Calculated properties

PBEsol run on monoclinic ordered In0.875Al0.125P0.125Sb0.875 (Pm, monoclinic) finished: density of states within about 0.4 eV of the Fermi energy = 0.394 states/eV per atom
LDA run on orthorhombic Ni5Ge2 (Cccm, orthorhombic), neutral Ni-on-Ge antisite defect (Ni_Ge), 28-atom cell, Ni-rich growth conditions (remark: doubtful: it includes the strain energy of another functional's geometry) finished: defect formation energy = 0.6 eV
PBEsol run on Hg2Zn3Se3Te2 (R3m), (11-20) surface, 6.3 Å film finished: ionization potential = 5.3 eV
r2SCAN+D3(BJ) run on triclinic ordered Hf0.25Zr0.75SSe (P1, triclinic), neutral vacant Se site (Va_Se) (site 4 of 4), 24-atom supercell, elemental reference states finished: defect formation energy = 3.8 eV
r²SCAN run on rhombohedral SrNiCuZn (R3m, rhombohedral), Li on the Zn site (Li_Zn), 1 out of 8 finished: a-axis lattice constant = 4.190 angstrom, cell length c = 15.71 angstrom, mean distance between the dopant and its 6 nearest neighbours = 2.453 angstrom, relative change in volume per atom = 0.192 %
HISS run on hexagonal LaNbSi3 (P6_3/mmc, hexagonal), Sr on the La site (Sr_La), 1 out of 6 finished: density of states within about 0.4 eV of the Fermi energy = 0.317 states/eV per atom
PBEsol run on RhNiCuZn (F-43m), Mn substituting for Cu, 1 in 8 finished: density of states within about 0.4 eV of the Fermi energy = 1.134 states/eV per atom, near-EF spin polarization = 1.26 %, net spin magnetisation per cell = 4.247 μB, highest spin magnetic moment among all atomic sites = 2.919 μB
r²SCAN run on tetragonal FrMnSb (P4/nmm, tetragonal), neutral vacant Mn site (Va_Mn), 24-atom supercell, elemental reference states finished: defect formation energy = 1.9 eV